First-principles data

Q: What does LAK give for a 2D form of ordered GeS0.5Se0.5 (uniaxial strain εxx = +1%, x ∥ shortest lattice vector) (remark: doubtful)?
A: The CBM depth below vacuum is 3.0 eV.

Q: What does PBE give for a sheet of Sc2SeTe2 (remark: doubtful)?
A: The CBM depth below vacuum is 4.7 eV.

Task: estimate the HSE06 result for a 2D form of CrMoO6 (biaxially strained in plane by +1%) (remark: doubtful).
Answer: CBM depth below vacuum 7.4 eV

Task: estimate the PBE result for a 2D form of InS.
Answer: CBM depth below vacuum 4.7 eV

Task: estimate the PBE result for a 2D form of ordered WSe1.5Te0.5 (biaxially strained in plane by +2%) (remark: doubtful).
Answer: CBM depth below vacuum 4.0 eV

Q: What does LDA give for a sheet of MoTe2 (+4% biaxial strain in its plane)?
A: The CBM depth below vacuum is 4.4 eV.

Q: What does PBE give for a 2D form of GeBi2Te4 (+1% in-plane uniaxial strain perpendicular to the shortest lattice vector) (remark: doubtful)?
A: The CBM depth below vacuum is 4.4 eV.

Task: estimate the HSE06@PBE result for a 2D form of WTe2.
Answer: CBM depth below vacuum 3.1 eV